Calculated properties

## hexagonal BiSnTi₄N₂ (P6̄m2)
r²SCAN results
modulus of elasticity in shear: 68.4 GPa
Young's modulus: 177 GPa
negative ratio of transverse to axial strain: 0.29
ρ: 7.57 g/cm^3
bulk modulus of elasticity: 139 GPa
elastic anisotropy index Aᵁ: 0.12